cobalt metal (Co), (001) thin film, about 10 Å thick, with Ir for the outermost Co by rVV10 (remark: doubtful) => average DOS within approximately ±0.2 eV of the Fermi level 1.447 states/eV per atom, spin polarization near the Fermi level -34.23 %, highest spin magnetic moment among all atomic sites 1.611 μ_B
Rh2Sn [Pnma], (100) surface, 5.5 Å film by GGA-PBEsol => average DOS within approximately ±0.2 eV of the Fermi level 1.286 states/eV per atom
WMo2 [No. 69] by r²SCAN => average DOS within approximately ±0.2 eV of the Fermi level 0.486 states/eV per atom, average electron speed at the Fermi level 8.172 10⁵ m/s
Li2AgIn [No. 216] by WC => average DOS within approximately ±0.2 eV of the Fermi level 0.319 states/eV per atom, average electron speed at the Fermi level 10.37 10⁵ m/s
rutile ruthenium oxide by WC => average DOS within approximately ±0.2 eV of the Fermi level 0.581 states/eV per atom
NdB6 [Pm-3m], (110) surface, 5.8 Å film by r²SCAN => average DOS within approximately ±0.2 eV of the Fermi level 0.394 states/eV per atom, spin polarization near the Fermi level 60.38 %, highest spin magnetic moment among all atomic sites 3.298 μ_B
PtCu3(111) slab [No. 221], 10.8 Å film by GGA-PBE (remark: doubtful) => average DOS within approximately ±0.2 eV of the Fermi level 0.427 states/eV per atom
indium metal (In) [No. 194], (10-10) slab, 11.4 Å film by PBE+rVV10L => average DOS within approximately ±0.2 eV of the Fermi level 0.505 states/eV per atom
HfTa2C3 [Immm], (001) surface, 9.6 Å film by r²SCAN => average DOS within approximately ±0.2 eV of the Fermi level 0.342 states/eV per atom
cubic tantalum monocarbide(001) slab, 17.9 Å film by GGA-PBE => average DOS within approximately ±0.2 eV of the Fermi level 0.332 states/eV per atom
AlB2-type CaGa2(11-20) slab, 10.8 Å film by GGA-PBEsol => average DOS within approximately ±0.2 eV of the Fermi level 0.824 states/eV per atom
AuSn4 [Ccce], (110) surface, 8.5 Å film by LDA (remark: doubtful) => average DOS within approximately ±0.2 eV of the Fermi level 0.444 states/eV per atom